Simulation summary

We ran r2SCAN+rVV10 on one H2 molecule in organosilicate glass (SiCOH) with one methyl group to each Si (modelled as Si22C22O33H66) (at one cell's bottleneck, centred 2.13 Å from the nearest atom of the undisturbed glass, closest contact H to H 2.26 Å) (remark: not checked against measurements; the glass is a bond-switching model) and found that its energy barrier for permeation from the gas phase to the highest saddle point on the most favourable path through the glass is 0.14 eV, its Ea for diffusion (highest transition state on the easiest route through the glass vs. the most stable site) is 0.24 eV and its ZPE correction to the activation energy of permeation is 0.07 eV.
We ran r2SCAN+rVV10 on one CO molecule in low-density amorphous SiO₂ network (at one cell's bottleneck, in a ring of 8 Si and 8 O atoms, centred 2.4 Å from the nearest atom of the undisturbed glass, closest contact C to O 2.61 Å) (remark: not checked against measurements; the glass is a bond-switching model) and found that its energy barrier for permeation from the gas phase to the highest saddle point on the most favourable path through the glass is 0.41 eV, its Ea for diffusion (highest transition state on the easiest route through the glass vs. the most stable site) is 0.67 eV and its ZPE correction to the activation energy of permeation is 0.05 eV.
When one He atom in phosphorus-doped oxide (PSG) with 1 P per 8 Si (Si₃₂P₄O₇₄ cell) (at one cell's bottleneck, in a ring of 6 Si and 6 O atoms, centred 2.11 Å from the nearest atom of the undisturbed glass, closest contact He to O 2.29 Å) is calculated with r2SCAN+rVV10 (remark: not checked against measurements; the glass is a bond-switching model), the energy barrier for permeation from the gas phase to the highest saddle point on the most favourable path through the glass is 0.27 eV, the Ea for diffusion (highest transition state on the easiest route through the glass vs. the most stable site) is 0.32 eV and the ZPE correction to the activation energy of permeation is 0.05 eV.
We ran PBE0-D3(BJ) on r2SCAN+rVV10 geometries on one NH3 molecule in amorphous Si₄₀O₄₀N₁₈C₁₀H₁₄ cell representing SiOCN with 11 at.% H (at one cell's bottleneck, in a ring of 10 Si, 3 N and 7 O atoms, centred 2.12 Å from the nearest atom of the undisturbed glass, closest contact H to H 1.96 Å) (remark: not checked against measurements; the glass is a bond-switching model) and found that its energy barrier for permeation from the gas phase to the highest saddle point on the most favourable path through the glass is -0.29 eV and its Ea for diffusion (highest transition state on the easiest route through the glass vs. the most stable site) is 0.38 eV.
When one NH3 molecule in organosilicate glass (SiCOH) with CH3/Si = 2/3 (Si₂₇C₁₈O₄₅H₅₄ model) is calculated with rev-vdW-DF2 on r2SCAN+rVV10 geometries (remark: not checked against measurements; the glass is a bond-switching model; in some cells a lower path may be missing, or what the saddle joins is unconfirmed, or the barrier is only a lower bound for its path, or the top is approximate, as no saddle converged), the activation energy for permeation, from the gas phase to the top of the easiest path through the glass (median of 5 cells) is 0.05 eV and the activation energy for diffusion, from the most stable site to the top of the easiest path through the glass (median of 5 cells) is 0.38 eV.
When one H2 molecule in organosilicate glass (SiCOH) with CH3/Si = 1/3 (Si₃₀C₁₀O₅₅H₃₀ model) (at one cell's bottleneck, in a ring of 13 Si and 13 O atoms, centred 1.55 Å from the nearest atom of the undisturbed glass, closest contact H to H 2.10 Å) is calculated with rev-vdW-DF2 on r2SCAN+rVV10 geometries (remark: not checked against measurements; the glass is a bond-switching model), the energy barrier for permeation from the gas phase to the highest saddle point on the most favourable path through the glass is 0.26 eV and the Ea for diffusion (highest transition state on the easiest route through the glass vs. the most stable site) is 0.38 eV.
When one Ne atom in AlN with an amorphous structure is calculated with r2SCAN on r2SCAN+rVV10 geometries (remark: not checked against measurements; a learned potential made the glass), the activation energy for permeation, from the gas phase to the top of the easiest path through the glass (median of 5 cells) is 4.15 eV.
When one He atom in Al₃O₃N with an amorphous structure (at one cell's bottleneck, in a ring of 5 Al, 1 N and 4 O atoms, centred 1.67 Å from the nearest atom of the undisturbed glass, closest contact He to O 1.93 Å) is calculated with r2SCAN+rVV10 (remark: not checked against measurements; a learned potential made the glass), the energy barrier for permeation from the gas phase to the highest saddle point on the most favourable path through the glass is 1.93 eV, the Ea for diffusion (highest transition state on the easiest route through the glass vs. the most stable site) is 1.59 eV and the ZPE correction to the activation energy of permeation is 0.09 eV.
When one CH4 molecule in Si₄O₅N₂ with an amorphous structure (at one cell's bottleneck, in a ring of 6 Si, 1 N and 5 O atoms, centred 1.97 Å from the nearest atom of the undisturbed glass, closest contact H to N 2.04 Å) is calculated with rev-vdW-DF2 on r2SCAN+rVV10 geometries (remark: not checked against measurements; a learned potential made the glass), the energy barrier for permeation from the gas phase to the highest saddle point on the most favourable path through the glass is 2.79 eV and the Ea for diffusion (highest transition state on the easiest route through the glass vs. the most stable site) is 3.06 eV.
We ran rev-vdW-DF2 on r2SCAN+rVV10 geometries on one HCl molecule in amorphous SiO2 with one OH group to six Si (modelled as Si36O75H6) (at one cell's bottleneck, centred 0.51 Å from the nearest atom of the undisturbed glass, closest contact H to O 1.60 Å) (remark: not checked against measurements; the glass is a bond-switching model; the top is approximate, as no saddle converged) and found that its energy barrier for permeation from the gas phase to the highest saddle point on the most favourable path through the glass is 0.74 eV and its Ea for diffusion (highest transition state on the easiest route through the glass vs. the most stable site) is 1.09 eV.
We ran r2SCAN on r2SCAN+rVV10 geometries on one Ne atom in BPSG (Si₂₈B₆P₄O₇₅ model, Si:B:P = 14:3:2) (at one cell's bottleneck, in a ring of 5 Si, 3 B, 1 P and 9 O atoms, centred 1.92 Å from the nearest atom of the undisturbed glass, closest contact Ne to B 2.30 Å) (remark: not checked against measurements; the glass is a bond-switching model; the top is approximate, as no saddle converged) and found that its energy barrier for permeation from the gas phase to the highest saddle point on the most favourable path through the glass is 0.65 eV and its Ea for diffusion (highest transition state on the easiest route through the glass vs. the most stable site) is 0.73 eV.
We ran rev-vdW-DF2 on r2SCAN+rVV10 geometries on one H2 molecule in amorphous Si2N2O (remark: not checked against measurements; a learned potential made the glass) and found that its activation energy for permeation, from the gas phase to the top of the easiest path through the glass (median of 5 cells) is 1.19 eV and its activation energy for diffusion, from the most stable site to the top of the easiest path through the glass (median of 5 cells) is 1.29 eV.
We ran r2SCAN on r2SCAN+rVV10 geometries on one Xe atom in hydrogenated amorphous silicon carbonitride (SiCN:H) with 21% H (modelled as Si46N32C26H28) (remark: not checked against measurements; the glass is a bond-switching model; in some cells counted from a lower form of the glass, or the gas only turns or shifts at the saddle) and found that its activation energy for permeation, from the gas phase to the top of the easiest path through the glass (median of 5 cells) is 4.90 eV and its activation energy for diffusion, from the most stable site to the top of the easiest path through the glass (median of 5 cells) is 4.29 eV.
When one HF molecule in hydrogenated amorphous carbon (a-C:H, 36 at.% H, C₉₆H₅₄ cell) (at one cell's bottleneck, in a ring of 26 C atoms, centred 1.44 Å from the nearest atom of the undisturbed glass, closest contact H to C 1.64 Å) is calculated with r2SCAN+rVV10 (remark: not checked against measurements; the glass is a bond-switching model), the energy barrier for permeation from the gas phase to the highest saddle point on the most favourable path through the glass is 0.80 eV, the Ea for diffusion (highest transition state on the easiest route through the glass vs. the most stable site) is 1.26 eV and the ZPE correction to the activation energy of permeation is 0.07 eV.
We ran r2SCAN on r2SCAN+rVV10 geometries on one H2O molecule in carbon-bridged OSG (SiCOH) with bridging CH₂:O = 1:3 (model Si₃₂C₁₆O₄₈H₃₂) (at one cell's bottleneck, in a ring of 7 Si and 7 O atoms, centred 2.32 Å from the nearest atom of the undisturbed glass, closest contact H to O 1.78 Å) (remark: not checked against measurements; the glass is a bond-switching model) and found that its energy barrier for permeation from the gas phase to the highest saddle point on the most favourable path through the glass is 0.04 eV and its Ea for diffusion (highest transition state on the easiest route through the glass vs. the most stable site) is 0.47 eV.
We ran PBE0-D3(BJ) on r2SCAN+rVV10 geometries on one triplet O2 molecule in amorphous SiOC (9 at.% C, no H, modeled as Si₄₂C₁₀O₆₄) (at one cell's bottleneck, in a ring of 9 Si and 9 O atoms, centred 2.45 Å from the nearest atom of the undisturbed glass, closest contact O to O 2.53 Å) (remark: not checked against measurements; the glass is a bond-switching model; the search can miss sites where the gas takes an electron or reacts) and found that its energy barrier for permeation from the gas phase to the highest saddle point on the most favourable path through the glass is 0.20 eV and its Ea for diffusion (highest transition state on the easiest route through the glass vs. the most stable site) is 0.40 eV.
When one Ne atom in amorphous TiO2 (at one cell's bottleneck, in a ring of 7 Ti and 7 O atoms, centred 1.62 Å from the nearest atom of the undisturbed glass, closest contact Ne to O 2.18 Å) is calculated with r2SCAN+rVV10 (remark: not checked against measurements; a learned potential made the glass; bonds of the glass change; the barrier is only a lower bound for its path), the energy barrier for permeation from the gas phase to the highest saddle point on the most favourable path through the glass is 1.96 eV, the Ea for diffusion (highest transition state on the easiest route through the glass vs. the most stable site) is 1.78 eV and the ZPE correction to the activation energy of permeation is 0.04 eV.
We ran r2SCAN on r2SCAN+rVV10 geometries on one Ne atom in amorphous ZrO2 (at one cell's bottleneck, in a ring of 4 Zr and 4 O atoms, centred 1.56 Å from the nearest atom of the undisturbed glass, closest contact Ne to O 2.07 Å) (remark: not checked against measurements; a learned potential made the glass) and found that its energy barrier for permeation from the gas phase to the highest saddle point on the most favourable path through the glass is 2.71 eV and its Ea for diffusion (highest transition state on the easiest route through the glass vs. the most stable site) is 2.33 eV.
When one triplet O2 molecule in a-SiN:H with 20 at.% H (Si₄₄N₆₂H₂₆ model) (at one cell's bottleneck, in a ring of 7 Si and 7 N atoms, centred 1.27 Å from the nearest atom of the undisturbed glass, closest contact O to H 1.76 Å) is calculated with rev-vdW-DF2 on r2SCAN+rVV10 geometries (remark: not checked against measurements; the glass is a bond-switching model; the search can miss sites where the gas takes an electron or reacts; for the intact gas, which may also react with the glass; the gas is partly an ion, which semilocal DFT favours; some of the gas's spin passes to the glass), the energy barrier for permeation from the gas phase to the highest saddle point on the most favourable path through the glass is 3.80 eV and the Ea for diffusion (highest transition state on the easiest route through the glass vs. the most stable site) is 3.62 eV.
When one Xe atom in hydrogenated amorphous silicon carbonitride (SiCN:H) with 39% H (modelled as Si36N22C28H54) is calculated with PBE0-D3(BJ) on r2SCAN+rVV10 geometries (remark: not checked against measurements; the glass is a bond-switching model), the activation energy for permeation, from the gas phase to the top of the easiest path through the glass (median of 5 cells) is 1.25 eV and the activation energy for diffusion, from the most stable site to the top of the easiest path through the glass (median of 5 cells) is 1.40 eV.
We ran PBE0-D3(BJ) on r2SCAN+rVV10 geometries on one Ar atom in amorphous sp²-bonded BN (at one cell's bottleneck, in a ring of 6 B and 6 N atoms, centred 1.79 Å from the nearest atom of the undisturbed glass, closest contact Ar to B 2.42 Å) (remark: not checked against measurements; the glass is a bond-switching model) and found that its energy barrier for permeation from the gas phase to the highest saddle point on the most favourable path through the glass is 4.40 eV and its Ea for diffusion (highest transition state on the easiest route through the glass vs. the most stable site) is 4.68 eV.
We ran r2SCAN+rVV10 on one Ar atom in fluorine-doped silicate glass (SiOF) with 7 at% F (Si₃₆F₈O₆₈ supercell) (at one cell's bottleneck, in a ring of 8 Si and 8 O atoms, centred 2.44 Å from the nearest atom of the undisturbed glass, closest contact Ar to O 2.76 Å) (remark: not checked against measurements; the glass is a bond-switching model) and found that its energy barrier for permeation from the gas phase to the highest saddle point on the most favourable path through the glass is 0.45 eV, its Ea for diffusion (highest transition state on the easiest route through the glass vs. the most stable site) is 0.71 eV and its ZPE correction to the activation energy of permeation is 0.02 eV.
When one Xe atom in hydrogenated amorphous silicon carbide (SiC:H) with 42% H (modelled as Si40C44H60) (at one cell's bottleneck, centred 1.59 Å from the nearest atom of the undisturbed glass, closest contact Xe to H 2.15 Å) is calculated with r2SCAN+rVV10 (remark: not checked against measurements; the glass is a bond-switching model), the energy barrier for permeation from the gas phase to the highest saddle point on the most favourable path through the glass is 2.96 eV, the Ea for diffusion (highest transition state on the easiest route through the glass vs. the most stable site) is 2.36 eV and the ZPE correction to the activation energy of permeation is 0.02 eV.
When one triplet O2 molecule in amorphous Si₂₈B₂₄N₅₄C₈H₁₀ cell representing SiBCN with 8 at.% H (at one cell's bottleneck, centred 0.59 Å from the nearest atom of the undisturbed glass, closest contact O to Si 1.92 Å) is calculated with r2SCAN+rVV10 (remark: not checked against measurements; the glass is a bond-switching model; bonds of the glass change; the search can miss sites where the gas takes an electron or reacts; for the intact gas, which may also react with the glass; the gas reacts beyond the saddle; counted from a lower form of the glass; the gas is partly an ion, which semilocal DFT favours; some of the gas's spin passes to the glass; another electronic state may be lower), the energy barrier for permeation from the gas phase to the highest saddle point on the most favourable path through the glass is 2.09 eV, the Ea for diffusion (highest transition state on the easiest route through the glass vs. the most stable site) is 2.41 eV and the ZPE correction to the activation energy of permeation is 0.05 eV.